First-principles data

With rev-vdW-DF2, we obtain for the reaction Ru(acac)3* + O* → Ru(acac)2* + CH3C(O)2CHC(CH3)O* on Ru(0001) (acac: acetylacetonate) (remark: this method missed its lab check; an adsorbed state has a lower form, perhaps behind a barrier; the saddle is only one stage's, and another may be higher; a lower minimum lies just before the saddle; DFT didn't follow the whole path) a transition-state energy relative to the separately adsorbed reactants of 1.00 eV.